Simulation summary

1. Y2Mo4Al3C3 (space group C2/c): DFT (r2SCAN) Bader partial charge averaged over Y sites 1.63 e, Bader partial charge averaged over Mo sites 0.48 e, Bader partial charge averaged over Al sites -0.16 e, Bader partial charge averaged over C sites -1.57 e
2. Ba7CuFe6F34 (space group C2/m, #12): r2SCAN+U Bader partial charge averaged over Ba sites 1.76 e, Bader partial charge averaged over Cu sites 1.45 e, Bader partial charge averaged over Fe sites 2.14 e, Bader partial charge averaged over F sites -0.78 e
3. LiAlOS (space group Pmc2_1, #26): DFT (r2SCAN) Bader partial charge averaged over Li sites 0.90 e, Bader partial charge averaged over Al sites 2.48 e, Bader partial charge averaged over O sites -1.74 e, Bader partial charge averaged over S sites -1.64 e
4. Pd9Sn2Sb (space group P4/mmm, #123): DFT (r2SCAN) Bader partial charge averaged over Pd sites -0.26 e, Bader partial charge averaged over Sn sites 0.86 e, Bader partial charge averaged over Sb sites 0.65 e
5. W5Sb4 (space group I4/m, #87): DFT (r2SCAN) Bader partial charge averaged over W sites 0.25 e, Bader partial charge averaged over Sb sites -0.31 e
6. LaAu4GaAl8 (space group I4/mmm): DFT (r2SCAN) Bader partial charge averaged over La sites 1.54 e, Bader partial charge averaged over Au sites -3.46 e, Bader partial charge averaged over Ga sites -1.59 e, Bader partial charge averaged over Al sites 1.74 e
7. Ta2Mn3Sn (space group P6_3/mmc, #194): DFT (r2SCAN) Bader partial charge averaged over Ta sites 0.57 e, Bader partial charge averaged over Mn sites -0.14 e, Bader partial charge averaged over Sn sites -0.73 e
8. LaHBrCl (space group R3m): r2SCAN+rVV10 Bader partial charge averaged over La sites 1.97 e, Bader partial charge averaged over H sites -0.60 e, Bader partial charge averaged over Br sites -0.66 e, Bader partial charge averaged over Cl sites -0.71 e
9. AgAsO3 (space group C2/c): DFT (r2SCAN) Bader partial charge averaged over Ag sites 0.76 e, Bader partial charge averaged over As sites 2.76 e, Bader partial charge averaged over O sites -1.17 e
10. MoZn3 (space group P6_3/mmc, #194): DFT (r2SCAN) Bader partial charge averaged over Mo sites 0.23 e, Bader partial charge averaged over Zn sites -0.08 e
11. BaSiO3 (space group P-1, #2): DFT (r2SCAN) Bader partial charge averaged over Ba sites 1.65 e, Bader partial charge averaged over Si sites 3.30 e, Bader partial charge averaged over O sites -1.65 e
12. Ba2Mg3AgGe4 (space group P-4m2): DFT (r2SCAN) Bader partial charge averaged over Ba sites 1.21 e, Bader partial charge averaged over Mg sites 1.48 e, Bader partial charge averaged over Ag sites -0.40 e, Bader partial charge averaged over Ge sites -1.62 e
13. BaPd5P2 (space group Immm): DFT (r2SCAN) Bader partial charge averaged over Ba sites 1.32 e, Bader partial charge averaged over Pd sites -0.17 e, Bader partial charge averaged over P sites -0.23 e
14. NbW4 (space group C2/m, #12): DFT (r2SCAN) Bader partial charge averaged over Nb sites 0.71 e, Bader partial charge averaged over W sites -0.18 e
15. TaRu (space group Cmmm): DFT (r2SCAN) Bader partial charge averaged over Ta sites 1.20 e, Bader partial charge averaged over Ru sites -1.20 e
16. Pr3Co4Sn13 (space group Pm-3n, #223): DFT (r2SCAN) Bader partial charge averaged over Pr sites 1.44 e, Bader partial charge averaged over Co sites -0.54 e, Bader partial charge averaged over Sn sites -0.16 e
17. TiMoNi6 (space group Pmm2, #25): DFT (r2SCAN) Bader partial charge averaged over Ti sites 1.47 e, Bader partial charge averaged over Mo sites 0.76 e, Bader partial charge averaged over Ni sites -0.37 e
18. Ti5Rh6Au (space group Immm, #71): DFT (r2SCAN) Bader partial charge averaged over Ti sites 1.51 e, Bader partial charge averaged over Rh sites -1.13 e, Bader partial charge averaged over Au sites -0.78 e
19. C13H15Cl4NO4 (space group P2_1, #4): r2SCAN+rVV10 Bader partial charge averaged over C sites 0.37 e, Bader partial charge averaged over H sites 0.13 e, Bader partial charge averaged over O sites -1.23 e, Bader partial charge averaged over N sites -1.18 e, Bader partial charge averaged over Cl sites -0.18 e
20. IrPd3Al4 (space group P4/mmm, #123): DFT (r2SCAN) Bader partial charge averaged over Ir sites -2.53 e, Bader partial charge averaged over Pd sites -1.77 e, Bader partial charge averaged over Al sites 1.96 e
21. CsPuI6 (space group P-1, #2): r2SCAN+U Bader partial charge averaged over Cs sites 0.86 e, Bader partial charge averaged over Pu sites 1.84 e, Bader partial charge averaged over I sites -0.45 e
22. MgIn2S4 (space group P-1, #2): r2SCAN+rVV10 Bader partial charge averaged over Mg sites 1.69 e, Bader partial charge averaged over In sites 1.37 e, Bader partial charge averaged over S sites -1.11 e
23. Sc20Si12C (space group P2/m, #10): DFT (r2SCAN) Bader partial charge averaged over Sc sites 1.44 e, Bader partial charge averaged over Si sites -2.17 e, Bader partial charge averaged over C sites -2.35 e
24. SrLa2Te3 (space group P-3m1, #164): r2SCAN+rVV10 Bader partial charge averaged over Sr sites 1.45 e, Bader partial charge averaged over La sites 1.51 e, Bader partial charge averaged over Te sites -1.49 e